the reaction MoH2Cp2* → MoH2(Cp)* + (Cp)* on Mo(110) precovered with 11.4 H per nm², 1.75 nm² cell by rev-vdW-DF2 (remark: this method missed its lab check on clean surfaces' barriers) -> apparent activation energy relative to the gas-phase reactant -3.39 eV